| Formula | Space group | System | Method | Remark | Surface energy [J/m2] | experimental value |
|---|---|---|---|---|---|---|
| delta-TiH2 | Fm-3m | (111) face, 17.9 Å thick film | GGA-PBE | - | 1.30 | - |
| TaNb2CN2 | Imm2 | (010) surface, 4.4 Å film | r²SCAN | - | 1.37 | - |
| chalcopyrite SnMgAs2 | I-42d | (110) face, 6.5 Å thick film | PET-OMat-S (machine-learned potential) | - | 0.55 | - |
| AgBaO2 | Cmcm | (001) face, 6.6 Å thick film | rev-vdW-DF2 | doubtful: it includes the strain energy of another functional's geometry | 0.81 | - |
| L12 Ni3Pd | - | (111) face, 8.4 Å thick film | GGA-PBE | - | 1.67 | - |
| In5NP3As | Imm2 | (010) surface, 6.1 Å film | GGA-PBEsol | - | 0.74 | - |
| TaZrC2 | R-3m | (11-20) face, 8.0 Å thick film | PET-OMAD-S (machine-learned potential) | - | 3.55 | - |
| ZrSiSe | P4/nmm | (100) face, 3.6 Å thick film | r²SCAN | - | 1.01 | - |
| dhcp Al | P63/mmc | (0001) surface, 16.4 Å film | PW91 | - | 0.80 | Al (Fm-3m): mean surface energy 1.08 J/m² (polycrystal) |
| GaAl3AsSb3 | R3m | (11-20) surface, 10.8 Å film | PET-OMat-S (machine-learned potential) | - | 0.51 | - |
| ordered In0.5Al0.5P0.5As0.5 | Pm | (010) face, 14.3 Å thick film | PET-OMat-S+D3(BJ) (machine-learned potential) | - | 0.82 | - |
| BSbO4 | I-4 | (100) face, 4.8 Å thick film | GGA-PBEsol | - | 1.06 | - |
| MgZnO2 | R3m | (11-20) surface, 4.8 Å film | DFT-LDA | - | 1.45 | - |
| TiTaAl4 | Amm2 | (010) surface, 7.8 Å film | GGA-PBEsol | - | 1.95 | - |
| hexagonal SnNi3 | - | (0001) face, 6.4 Å thick film | GGA-PBE | - | 1.38 | - |
| vacancy-ordered double perovskite PtCs2I6 | - | (111) face, 19.5 Å thick film | GGA-PBEsol | - | 0.07 | - |
| Ga3PAs2 | Imm2 | (100) face, 8.0 Å thick film | revPBE | doubtful: it includes the strain energy of another functional's geometry | 0.55 | - |
| B1 YSb | - | (110) face, 8.7 Å thick film | rev-vdW-DF2 | doubtful: it includes the strain energy of another functional's geometry | 1.21 | - |
| B1 MgS | - | (110) face, 3.7 Å thick film | MACE-MPA-0 (machine-learned potential) | - | 0.59 | - |
| HfTiO4 | P2/c | (001) surface, 7.6 Å film | r2SCAN+D3(BJ)-ATM | doubtful: it includes the strain energy of another functional's geometry | 1.75 | - |
| 2H-InAs | - | (10-10) face, 15.1 Å thick film | TPSS | doubtful: it includes the strain energy of another functional's geometry | 0.38 | InAs (F-43m): surface energy 0.43 J/m² (single crystal, (110) face, indentation) |
| B2 MoTa | - | (110) face, 4.5 Å thick film | GGA-PBE | doubtful: it includes the strain energy of another functional's geometry | 2.73 | - |
| MnLiAs | P4/nmm | (100) face, 7.6 Å thick film | DFT-LDA | not the ground state; doubtful: it includes the strain energy of another functional's geometry | 1.09 | - |
| HgGa | P2_13 | (001) face, 8.6 Å thick film | PET-OMat-S (machine-learned potential) | - | 0.13 | - |